Computed values

At the PBEsol ΔSCF on r2SCAN+rVV10 geometries level, a C atom (in C6H16MoN3; bonded to N and 3 C) of the adsorbed product of the step O-Mo(NtBu)2(NMe2)* → O-Mo(NtBu)(NMe2)(NH)* + Me2C=CH2 (earlier: Mo(NtBu)2(NMe2)2 binds at O-H and loses NMe2 as HNMe2) on α-cristobalite SiO2(101) with 4.9 single silanols per nm² (coverage 0.61 per nm²) (remark: not checked against measurements; the product may have lower forms) shows a core-level C 1s binding-energy shift (relative to C bonded to N and 3 C in gaseous Mo(NtBu)2(NMe2)2) of 0.58 eV.